First-principles data

## bare θ-TaN(0001), ending in Ta, etch step CH3Cl(g) → CH3 (on 3 Ta) + Cl (on 3 Ta) (CH3Cl breaking its C-Cl bond), 0.89 nm² cell
r²SCAN+rVV10 results
remark: the surface is metastable, as it has a lower form
chlorine-carbon distance in the transition-state geometry, for the bond that breaks: 2.16 Å
lower limit of the imaginary vibrational frequency at the transition state: 137 cm⁻¹

## bare Si(111), with adatoms and rest atoms (2×2), etch step CCl4(g) → CCl3 (on 1 Si) + Cl (on 1 Si) (CCl4 breaking its C-Cl bond), 1.54 nm² cell
r²SCAN+rVV10 results
chlorine-carbon distance in the transition-state geometry, for the bond that breaks: 2.08 Å
lower limit of the imaginary vibrational frequency at the transition state: 100 cm⁻¹

## bare anatase TiO<sub>2</sub> (001) slab, etch step CH3Cl(g) → CH3 (on 1 O) + Cl (on 1 Ti), with the surface's Ti-O parted (CH3Cl breaking its C-Cl bond), cell area 1.28 nm²
r²SCAN+rVV10 results
remark: the surface is metastable, as it has a lower form
chlorine-carbon distance in the transition-state geometry, for the bond that breaks: 2.22 Å
lower limit of the imaginary vibrational frequency at the transition state: 491 cm⁻¹